First-principles data

RPBE gives PbGe3 (P63mc) (on the lattice of SnGe3) a D(E) averaged from about 0.2 eV below to about 0.2 eV above E_F of 0.131 states/eV per atom.
PBE+D3(BJ) gives trigonal Al4 S1 Se1 Te2 (P3m1, No. 156) (at 1 GPa) (remark: doubtful) an ε_s of 10.
HSE06@PBE predicts that tetragonal Cd1 O2 Sn1 (P4mm, No. 99) (at 3 GPa) has a calculated E_gap of 0.8 eV.
PET-MAD-S 1.6 (machine-learned potential) gives cubic Zn3 Zr1 (Pm-3m, No. 221) a Voigt–Reuss–Hill shear modulus of 55.29 GPa, a VRH-averaged elastic modulus E of 140.8 GPa, a C11 of 152.8 GPa, a C12 of 78.80 GPa, a C44 of 72.40 GPa and a Poisson's ratio (Hill) of 0.273.